First-principles data

According to DFT (LDA), Pd₂Ti (space group I4/mmm, #139) has an electronic density of states near the Fermi level (within about 0.2 eV) of 0.698 states/eV per atom and an average electron speed at the Fermi level of 3.257 10⁵ m/s.
At the r2SCAN+rVV10 level, Co₂ZrMg (space group Fm3̄m, #225) shows an electronic density of states near the Fermi level (within about 0.2 eV) of 0.290 states/eV per atom and an average electron speed at the Fermi level of 3.350 10⁵ m/s.
According to AM05, a (100)-oriented GaRhRuTa surface (space group I4̄m2, #119) (4.1 Å film) has an electronic density of states near the Fermi level (within about 0.2 eV) of 0.835 states/eV per atom.
According to DFT-PBEsol, V₂TaN (space group C2/m, #12) has an electronic density of states near the Fermi level (within about 0.2 eV) of 0.585 states/eV per atom and an average electron speed at the Fermi level of 3.255 10⁵ m/s.
At the DFT-PBEsol level, a (001)-oriented NiLaGe₂ surface (space group Cmcm, #63) (4.2 Å film) shows an electronic density of states near the Fermi level (within about 0.2 eV) of 0.935 states/eV per atom.
According to SOGGA, Ta₂Te₂Se (space group C2/m, #12) has an electronic density of states near the Fermi level (within about 0.2 eV) of 0.406 states/eV per atom.
According to DFT-PBEsol, a (010)-oriented Al₂Zn₂Au₅ surface (space group C2/m, #12) (6.5 Å film) has an electronic density of states near the Fermi level (within about 0.2 eV) of 0.332 states/eV per atom.
At the DFT-PBEsol level, a (100)-oriented Zn₃Rh₄Sb surface (space group I4/mmm, #139) (6.5 Å film) shows an electronic density of states near the Fermi level (within about 0.2 eV) of 0.601 states/eV per atom.
At the DFT-PBEsol level, ZrPd2Si2 (space group Cmc21) shows an electronic density of states near the Fermi level (within about 0.2 eV) of 0.385 states/eV per atom, a Hill shear modulus of 69.67 GPa, a Hill-averaged Young's modulus of 184.7 GPa, a Poisson's ratio (Voigt–Reuss–Hill average) of 0.325, a polycrystalline P-wave velocity of 5.917 km s⁻¹ and a polycrystalline transverse sound velocity of 3.010 km s⁻¹.
At the DFT-PBEsol level, a (110)-oriented GaIn₃Mg₄ surface (space group P4/mmm, #123) (6.8 Å film) shows an electronic density of states near the Fermi level (within about 0.2 eV) of 0.519 states/eV per atom.
According to DFT (LDA), a (101)-oriented AlNiScN surface (space group P4/nmm, #129) (9.4 Å film) has an electronic density of states near the Fermi level (within about 0.2 eV) of 0.500 states/eV per atom.
At the HISS level, a (112̄0)-oriented In₂AuNiPd surface (space group P3m1, #156) (4.4 Å film) shows an electronic density of states near the Fermi level (within about 0.2 eV) of 0.345 states/eV per atom.